Formula & Symmetry & Case & Functional & Remark & Result \\
\hline
AuPS₄ & I4̄, #82 & (100)-oriented surface, film 6.6 angstroms in thickness & PBEsol & - & ionization energy 5.94 eV \\
molybdenum rhenium sulfide (MoReS₄) & Pm, #6 & - & PBE+D3(BJ) & - & volume 17.0 Å³ per atom \\
ordered Ta₀.₅Nb₀.₅C & P6̄m2, #187 & (112̄0)-oriented surface, film 9.2 angstroms in thickness & PBE & - & work function Φ 3.92 eV \\
intermetallic NiCu₂ & Immm, #71 & (100)-oriented surface, film 3.7 angstroms in thickness & r²SCAN & doubtful: it includes the strain energy of another functional's geometry & surface formation energy 2.01 J/m2 \\
hafnium zirconium niobium nitride (HfZrNbN₃) & I4mm, #107 & - & PET-OMat-S (machine-learned potential) & - & volume 11.7 Å³ per atom \\
ScCu2N2I & P-6m2 & (11-20) surface, 6.5 Å film & LDA & - & average DOS within approximately ±0.2 eV of the Fermi level 0.678 states/eV per atom \\
SnCdPAs & R3m, #160 & (112̄0)-oriented surface, film 8.5 angstroms in thickness & PET-OMAD-S (machine-learned potential) & - & surface formation energy 0.42 J/m2 \\
anti-Th3P4-type La₄Sb₃ & - & lead-on-antimony substitution (Pb_Sb), substitution level 1/12 & PBEsol & - & cell length a 9.586 Å; mean dopant-site bond length (CN = 8) 3.350 Å; relative change in volume per atom 0.486 % \\